Calculated properties

crystal & symmetry & case & functional & remark & result \\
\hline
KIrF$_{6}$ (potassium hexafluoroiridate(V)) & R-3m & - & SevenNet-0 (machine-learned potential) & - & mean atomic volume 16.1 Å³ per atom \\
VHf4TaC6 & P1 & neutral Hf vacancy (site 4 of 4), 36-atom cell, from the pure elements & r²SCAN+rVV10 & - & formation energy E$_{f}$ 7.92 eV \\
BaAuNiSn2 & - & (100) film, about 9 Å thick (on the ordered crystal's own axes) & optB86b-vdW & - & DOS within ~0.2 eV of E$_{F}$ 0.717 states/eV per atom \\
MgY2Te4 & C2/m & (010) surface, 8.5 Å film & HSE06 & - & nearest-neighbor distance averaged over all atoms 2.880 Å; z$_{max}$ − z$_{min}$ of the slab's atomic positions 7.208 Å; shortest interatomic distance d$_{min}$ 2.807 Å \\
MnSbTe & P2$_{1}$/c & (001) surface plane, film thickness 8.9 Å & BEEF-vdW & doubtful: it includes the strain energy of another functional's geometry & surface energy σ 0.44 J/m2 \\
ordered GaP$_{0.5}$As$_{0.5}$ & - & (0001) slab, ca. 13 Å thick, outermost gallium exchanged for indium & rMGGAC & doubtful: the run may have ended in a false, metastable or unconverged electronic or spin state & E$_{vac}$ − E$_{F}$ 4.70 eV \\
Sr3Ga2O6 & I4/mmm & (101) surface, 11.3 Å film & MS1 & doubtful: it includes the strain energy of another functional's geometry & surface energy σ 0.77 J/m2 \\
Cu$_{2}$ZnSiS$_{4}$ (CZSiS) & Pmn2$_{1}$ & silicon-site cadmium (Cd$_{\mathrm{Si}}$), 1 of 4 replaced & r²SCAN & - & ΔE$_{sub}$ 1.68 eV \\
ordered K$_{0.5}$Na$_{0.5}$C & Pnma & (010) surface plane, film thickness 5.4 Å & SCAN+rVV10 & - & IP 4.31 eV \\
titanium molybdenum silicide (Ti$_{3}$MoSi$_{4}$) & Cmc2$_{1}$ & (010) surface plane, film thickness 9.9 Å & PBEsol & - & E$_{vac}$ − E$_{F}$ 4.26 eV \\
yttrium nickel telluride (Y$_{7}$Ni$_{2}$Te$_{2}$) & Imm2 & - & PBEsol & - & DOS within ~0.4 eV of E$_{F}$ 0.912 states/eV per atom \\
WMo9 & P4/mmm & (110) surface, 8.9 Å film & EAM (force field) & - & surface energy σ 2.20 J/m2 \\
Hf2S2SeTe & Pm & Nb substituting for Hf (next to 2 S, 2 Se and 2 Te), 1 in 8 & r²SCAN+D3(BJ) & - & ΔE$_{sub}$ 2.09 eV \\
Nb-Ni-Al compound NbNi$_{2}$Al & P4/mmm & nickel-site gold (Au$_{\mathrm{Ni}}$), x_Au = 12.5% & PBEsol & - & DOS within ~0.4 eV of E$_{F}$ 0.710 states/eV per atom \\
InGaS2 & C2/c & (010) surface, 11.9 Å film & r²SCAN+SOC & - & IP 5.83 eV \\
Cs4AuBr3 & Cmmm & neutral Au-on-Br antisite (site 2 of 2), 32-atom cell, from the pure elements & PBEsol & - & formation energy E$_{f}$ 3.60 eV \\